Compound, Space group, Case, Method, Remark, Result
free pair of neutral hydrogen and vanadium atoms, -, "lowest electronic state found, classical scattering, repulsive part of the potential, vs. center-of-mass energy", scalar-relativistic LDA, not checked against measurements, diffusion cross section at 100 eV 0.782 Å²; diffusion cross section at 300 eV 0.354 Å²; diffusion cross section at 1000 eV 0.113 Å²; diffusion cross section at 3000 eV 0.0309 Å²
the reaction Ta(CH3O)(NH)* → Ta(CH3O)N* + H* on N-terminated ε-TaN(10-11), -, -, harmonic transition-state theory on RPBE//rev-vdW-DF2, -, "log10(k_1/s⁻¹), forward step, T = 200 °C 4.6; log10(k_1/s⁻¹), forward step, T = 300 °C 6.1; log10(k_1/s⁻¹), forward step, T = 400 °C 7.1; lg(k_rev/s⁻¹) at 300 °C, site-normalised, unit coverages 0.5"
TiAs2, Pnnm, "geometry optimized at the r²SCAN level, axis convention c < a < b", r2SCAN, -, areal ballistic conductance for transport normal to the (111) plane 0.121 ×10¹⁵ S/m²
the reaction Ru(acac)(CO)2* → Ru(acac)(CO)* + CO* on Ru/Si-terminated CsCl-type RuSi(110), -, acac: acetylacetonate, rev-vdW-DF2, this method puts whole depositions too far uphill, "surface reaction energy ΔE, each adsorbate in its own cell -0.08 eV"
non-crystalline Si3N4 with 4.3 surface NH2 and 4.3 surface NH per square nanometer, -, "reaction [C2H3O2]* + HfI4 → I* + [C2H3O2]HfI3 at a full inhibitor layer of acetic acid (bound by AcOH + NH2* → C2H3O2* + NH3; 4.3 per nm²), less one molecule per cell,, A = 1.16 nm², P = 10 Pa", transition-state theory on optB88-vdW//r²SCAN+rVV10, not checked against measurements; its edge-sharing tetrahedra may be unusually reactive; one patch of a glass that a learned potential made; the slab has a lower form; with estimated vibrations, "log10 of the site-normalised net rate (s⁻¹) at 150 °C, parallel reactions not considered -15.8; log10 of the site-normalised net rate (s⁻¹) at 250 °C, parallel reactions not considered -10.3; log10 of the site-normalised net rate (s⁻¹) at 350 °C, parallel reactions not considered -6.9"
gaseous GaMe(OtBu), -, name: (tert-butoxo)(methyl)gallium, ωB97X-D3(BJ), -, zero-point energy 4.391 eV
hydroxylated α-Al2O3(0001) slab bearing 15.3 bridging OH per square nanometer of surface, -, "band of the bend of OH bonded to two Al (the highest in wavenumber of 3 such; 6 modes per cell) at the reacting site before the step O-H* + Hf(MeCp)2Me(OMe) → O-Hf(MeCp)2(OMe)* + CH4, cell area 1.4 nm²", r²SCAN+rVV10, such values missed their lab check in r2SCAN+rVV10, "intensity-weighted band center in the harmonic approximation 927 cm-1; harmonic freq. (deuterated, H → D) 697 cm-1"
RuAl (CsCl structure) Σ3 (111)[1-10] STGB containing Mn substituted for Al, -, 6.49 solute atoms/nm², PBEsol, the solute's site lies off the boundary plane, magnetic moment of the Mn solute 2.64 μ_B
C54 TiSi2, Fddd, "defect pair of a Si vacancy and a Ge-on-Si substitution, at the energy minimum of the migration path", r2SCAN, a rival form or path lies close; not checked against measurements, relaxation volume 2.1 Å^3
"Si-substituted GaAs (F-43m, 3.7% Si occupancy on the Ga site, 8.1×10²⁰ cm⁻³)", -, "periodic dopants in charge state q = 0, undoped lattice parameters from r2SCAN, w/o SOC", r2SCAN, the same calculation in HSE06 missed its lab check, calculated energy gap change of the dopant-free host with an equal number of excess electrons in a homogeneous neutralizing background -0.005 eV
isolated Cu adatom on Cu(111) with 0.25 ML of Mn substituted into the surface layer, -, -, transition-state theory on RPBE with PBEsol's prefactor, not checked against measurements; the added element's arrangement is assumed, adatom hop rate per path along the easy diffusion direction at 25 °C 3.5e+08 s⁻¹; adatom hop rate per path along the easy diffusion direction at 100 °C 2e+09 s⁻¹; adatom hop rate per path along the easy diffusion direction at 250 °C 1.5e+10 s⁻¹; adatom hop rate per path along the easy diffusion direction at 400 °C 4.5e+10 s⁻¹
otherwise hydrogen-terminated Si(001) 2x1 surface with rebonded SB-type steps, -, "reaction Cl* + H* → HCl(g) (recombinative desorption) at the two atoms of the upper terrace's last dimer (Si-Cl and Si-H), 4.73 nm² surface cell", rev-vdW-DF2//r²SCAN+rVV10, r2SCAN+rVV10 missed its lab check on barriers; a bare dimer is flat rather than buckled in some state, "activation energy 2.47 eV; reverse activation energy from the adsorbed products 0.01 eV; overall activation energy, largest rise from any state to a later one, with desorption included 2.74 eV"
gas-phase dissociative electron attachment e⁻ + SiMe2(NH2)2 → SiMe2(NH2) + NH2⁻, -, -, ωB97M-V//ωB97X-D3(BJ), not checked against measurements, thermodynamic energy threshold E_thr at 0 K 4.08 eV
NbN, P-6m2, "Ru diffusion via vacancies, substituting for N, as a complex with a vacant N site", PBEsol on r²SCAN geometries, not checked against measurements; may not be converged with the cell's size, binding energy of the solute–vacancy pair (positive values mean binding) 1.89 eV
gaseous W(vinyl)F4, -, name: tetrafluoro(vinyl)tungsten, ωB97M-V//ωB97X-D3(BJ), not checked against measurements; a ground state's spin is unsure, adiabatic electron affinity (rearranged anion) 2.17 eV
bare Rh(111), -, "Si atom (bonded to 2 N and 2 C) of intact adsorbed SiMe2(NMe2)2, coverage 1.01 per nm²", r²SCAN on r²SCAN+rVV10 geometries, the hole is probably overscreened in this small cell, "q_Bader(Si) with the core hole (hole charge included) 2.28 e; ΔN_Bader of the adsorbate (core-hole state minus ground state, overestimates charge transfer) 0.52"